Computed values

Q: What does PBEsol give for ordered Sn0.5Ge2.5Pb2 (space group No. 160)?
A: The D(E) averaged from about 0.2 eV below to about 0.2 eV above E_F is 0.145 states/eV per atom.

Q: What does PBEsol give for Mg2Ge3S3Se2 (space group No. 166) (remark: doubtful)?
A: The CBM effective mass is 0.21 m_e.

Task: estimate the PET-OMAD-S (machine-learned potential) result for InGaBP3 (space group No. 186).
Answer: volume 19 A^3/atom

Q: What does PBEsol give for Hg2GeTe4 (space group No. 82)?
A: The Voigt–Reuss–Hill shear modulus is 15.91 GPa, the aggregate Young's modulus Y (VRH) is 40.91 GPa, the single-crystal elastic constant C11 is 48.85 GPa, the single-crystal elastic constant C12 is 30.33 GPa, the single-crystal elastic constant C13 is 22.96 GPa and the single-crystal elastic constant C33 is 40.06 GPa.

Q: What does PET-OMAD-S (machine-learned potential) give for NaInSi (space group P4/nmm)?
A: The heat of formation is 0.1 eV/atom.

Task: estimate the PET-MAD-S 1.6 (machine-learned potential) result for Ba2SrSnSe3S (space group No. 6).
Answer: volume 32 A^3/atom

Task: estimate the MACE-MPA-0 (machine-learned potential) result for Y4O (space group No. 221).
Answer: heat of formation -1.1 eV/atom

Task: estimate the TM result for ordered Mg0.25Hg0.75S (space group No. 12).
Answer: CBM effective mass 0.35 m_e

Q: What does PET-OMat-S (machine-learned potential) give for CoPdNi4 (space group No. 156) (under uniaxial strain of -1.2% in the [11-20] direction)?
A: The volume is 12 A^3/atom.

Task: estimate the r²SCAN result for Pd2CuAl4 (space group No. 123).
Answer: lattice constant a 4.201 Å, c-axis lattice parameter 5.992 Å, crystal density 6.035 g cm⁻³ and average distance from each atom to its closest neighbor 2.567 Å

Task: estimate the r²SCAN result for MgHg2Se3 (space group Cmc21).
Answer: calculated minimum direct band gap 0.664 eV

Q: What does r²SCAN give for V2Pd (space group C2/m)?
A: The volume is 14 A^3/atom.

Task: estimate the r²SCAN result for Nb5In (space group No. 189).
Answer: ρ_0λ along c 8.820 10⁻¹⁶ Ω m²

Q: What does SCAN give for AlBP2 (space group No. 156)?
A: The volume is 16 A^3/atom.

Q: What does r²SCAN+D3(BJ) give for ordered Zr0.25Ti0.75Se2 (space group No. 166)?
A: The volume is 23 A^3/atom.

Task: estimate the r²SCAN result for VAu4 (space group No. 12).
Answer: volume 17 A^3/atom